Within PBEsol, PtPdSnSi (Pmc21) (-0.5% biaxial strain in the (010) plane) is found to have a longest center-to-vertex distance in the Pt coordination polyhedron of 2.953 Å and a (010) out-of-plane strain of 0.594 %. Within PBEsol, NiPtGeSi (Pm) (-2% biaxial strain in the (100) plane) is found to have a longest center-to-vertex distance in the Pt coordination polyhedron of 3.013 Å and a (100) out-of-plane strain of 2.171 %.